{"compound": "tetragonal CrCu4", "space_group": "#87", "method": "PBEsol+SOC", "density of states within about 0.2 eV of the Fermi level [states/eV per atom]": 0.560, "largest spin moment on one atom [μB]": 3.008, "largest orbital moment on one atom, in size [μB]": 0.023}
{"compound": "orthorhombic W2MoCo3", "space_group": "#25", "method": "DFT-r2SCAN", "density of states within about 0.2 eV of the Fermi level [states/eV per atom]": 1.081}
{"compound": "rhombohedral Fe6PbSi", "space_group": "#166", "method": "BEEF-vdW", "density of states within about 0.2 eV of the Fermi level [states/eV per atom]": 0.815, "spin polarisation near the Fermi level [%]": -20.86, "largest spin moment on one atom [μB]": 2.469}
{"compound": "CuIn4", "space_group": "Im-3m", "method": "PBEsol+SOC", "density of states within about 0.2 eV of the Fermi level [states/eV per atom]": 0.397}
{"compound": "trigonal Pd2AuTe6", "space_group": "#162", "system": "+1.2% equibiaxial strain in (0001)", "method": "vdW-DF", "density of states within about 0.2 eV of the Fermi level [states/eV per atom]": 0.535}
{"compound": "rhombohedral ZnGeH6", "space_group": "#148", "method": "DFT (LDA)", "density of states within about 0.2 eV of the Fermi level [states/eV per atom]": 0.120}
{"compound": "orthorhombic CrB", "method": "LDA (VWN)", "density of states within about 0.2 eV of the Fermi level [states/eV per atom]": 0.673, "mean Fermi velocity [10⁵ m/s]": 3.394}
{"compound": "tetragonal Ba5AuZn4", "space_group": "#123", "system": "-0.75% strain applied along the [100] axis", "method": "BEEF-vdW", "density of states within about 0.2 eV of the Fermi level [states/eV per atom]": 0.912}